DFT results

DFT (r2SCAN) gives O interstitial near the amorphous Hf₀.₅Zr₀.₅O₂/amorphous SiO₂ interface (4.0 Å into the amorphous Hf0.5Zr0.5O2 from interface 1, bonded to 3 Hf + 1 O at charge +2, bonded to 1 Hf + 1 Si at charge -2) (remark: one site in one model; the glass itself may hold the carrier; includes a wider rearrangement of the stack; the defect moves or rebonds away from this site; not converged with the cell's size; its depth differs with its charge; the same calculation in HSE06 missed its lab check) a transition level above valence band of amorphous Hf0.5Zr0.5O2 (0/-2) of 0.65 eV.